First-principles data

At the r2SCAN level, La6Ru2Au (space group C2/m, No. 12) shows an electrons per atom (filled shells, Au 5d) of 9.6 and a band centre from the Fermi level (filled shells, Au 5d) of -4.75 eV.

At the r²SCAN+rVV10 level, C11H9CuIN3O (space group P-1) shows an electrons per atom (filled shells, Cu 3d) of 9.8, a band centre from the valence band top (filled shells, Cu 3d) of -1.11 eV, an electrons per atom (filled shells, C 2p) of 2.5, a band centre from the valence band top (filled shells, C 2p) of -6.22 eV, an electrons per atom (filled shells, O 2p) of 4.4 and a band centre from the valence band top (filled shells, O 2p) of -6.23 eV.

According to r²SCAN+rVV10, RbNaPb2I6 (space group R3, No. 146) has a quadrupole coupling size (Na) of 0.198 MHz and a highest NQR line (Na) of 0.099 MHz.

At the r²SCAN shifted to the HSE06 gap level, AlV3O9 (space group C2/c, No. 15) shows an onset of direct absorption at 1 per μm of 4.00 eV, a theoretical onset above band gap of 0.10 eV, an onset of direct absorption at 10 per μm of 4.19 eV, a direct absorption at 589 nm of 0.00 per μm and an efficiency of an ideal solar cell 0.5 μm thick by direct absorption of 0.0 %.

According to HSE06, K2TiOs3O12 (space group C2) has a sizes of the largest moments within atomic spheres (Os) of 1.11 μB and a sizes of the largest moments within atomic spheres (O) of 0.17 μB.

At the r²SCAN shifted to the HSE06 gap level, Ca2GeAs2 (space group Cmc21) shows a refractive index at 589 nm (along a) of 3.77, a refractive index at 589 nm (along b) of 3.63 and a refractive index at 589 nm (along c) of 4.02.

According to r2SCAN, Heusler Fe2TiAl has a net moment of 0.29 μB per atom. When Fe2TiAl (phase not stated) is measured, the saturation moment per atom is 0.0275 μB (4.2 K).

At the r²SCAN+rVV10 level, RbBaTaO4 (space group P2_1/m, No. 11) shows an electron density of states mass of 0.70 m_e, an effective density of conduction states at 300 K of 1.5e+19 per cm³, a distance to the next conduction band of 1.45 eV, a hole mass of 14 m_e, a hole density of states mass of 13 m_e and an effective density of valence states at 300 K of 1.2e+21 per cm³.

According to r²SCAN+rVV10, AlGeSe (space group R-3m) has a volume of 24.2 Å³ per atom.

At the r²SCAN+rVV10 level, V3Te4Se2 (space group P3m1) shows a volume of 24.8 Å³ per atom.

At the r2SCAN level, Ti3CoNi2 (space group P4/mmm, No. 123) shows a mean Bader basin volume (Ti) of 10.1 Å³, a mean Bader basin volume (Co) of 16.3 Å³ and a mean Bader basin volume (Ni) of 16.9 Å³.

According to r2SCAN, CeNH (space group F-43m, No. 216) has an electrons per atom (filled shells, H 1s) of 1.1 and a band centre from the valence band top (filled shells, H 1s) of -2.20 eV.

According to r²SCAN+U, TlCrF3 (space group P4/mbm, No. 127) has a nearest neighbours (Cr–F) of 1.97 Å and a nearest neighbours (Tl–F) of 2.98 Å.

According to r²SCAN+rVV10, yttrium sesquichloride (space group C2/m, No. 12) has a shear modulus of 22.4 GPa, a Young's modulus of 55.8 GPa, a Poisson ratio of 0.24, a density of 3.69 g/cm³, a hydrostatic bulk modulus of 34.6 GPa and a universal anisotropy index of 0.60.

At the r2SCAN level, Fe2NiPt (space group I4/mmm, No. 139) shows a magnetisation of 1.64 T and a spin polarisation at Fermi level of -54 %. When Fe0.5Pt0.25Ni0.25 (alloy, L1_0, P4/mmm) is measured, the saturation magnetisation is 1.659 T (film).

According to HSE06, La2CuZrO6 (space group P2_1/m, No. 11) has a theoretical least direct gap of 3.24 eV.

According to r²SCAN shifted to the HSE06 gap + SOC, NaH2I (space group Pmmn, No. 59) has an onset of direct absorption at 1 per μm of 4.85 eV, a theoretical onset above band gap of 0.04 eV, an onset of direct absorption at 10 per μm of 5.78 eV, a direct absorption at 589 nm of 0.00 per μm and an efficiency of an ideal solar cell 0.5 μm thick by direct absorption of 0.0 %.

According to r2SCAN, SnGe3 (space group P-4m2, No. 115) has an electrons per atom (filled shells, Sn 5s) of 1.3, a band centre from the Fermi level (filled shells, Sn 5s) of -8.02 eV, an electrons per atom (filled shells, Sn 5p) of 2.5, a band centre from the Fermi level (filled shells, Sn 5p) of -3.54 eV, an electrons per atom (filled shells, Ge 4s) of 1.3 and a band centre from the Fermi level (filled shells, Ge 4s) of -9.23 eV.

At the r2SCAN level, Sr2PtN2 (space group I4/mmm, No. 139) shows a mean spins with what they induce (Pt) of 1.66 μB.

According to r2SCAN, Pt2Ag7Au2 (space group C2/m, No. 12) has a mean Bader charge (Pt) of -0.37 e, a mean Bader charge (Ag) of 0.18 e and a mean Bader charge (Au) of -0.25 e.

According to r2SCAN, CaAl2SiO6 (space group Cc, No. 9) has an elastic constant (C44) of 109 GPa, an elastic constant (C55) of 74.4 GPa, an elastic constant (C66) of 93.1 GPa, an elastic constant (C15) of 24.3 GPa, an elastic constant (C25) of 16.1 GPa and an elastic constant (C35) of -3.5 GPa.

According to r2SCAN, BaSr2In6 (space group P6/mmm, No. 191) has a field gradient Vzz (Sr) of 0.53 ×10²¹ V/m², a field gradient's asymmetry (Sr) of 0.00, a quadrupole coupling size (Sr) of 3.87 MHz, a highest NQR line (Sr) of 0.645 MHz, a field gradient Vzz (In) of 7.09 ×10²¹ V/m² and a field gradient's asymmetry (In) of 0.42.

According to r2SCAN, SrCu5Ga2 (space group Immm, No. 71) has a unscreened plasma energy of free electrons of 5.68 eV, a least unscreened plasma energy over polarisations of 4.78 eV, a lowest plasmon of 12.91 eV, a plasmonic quality −ε1/ε2 at 633 nm of 2.1, a sunlight absorbed by an opaque piece of 25 % and a daylight through a 10 nm film of 41 %.

At the r2SCAN level, WRh3 (space group P63/mmc) shows a reflectance (450 nm) of 68 %, a reflectance (550 nm) of 63 %, a reflectance (633 nm) of 63 % and a reflectance (650 nm) of 63 %.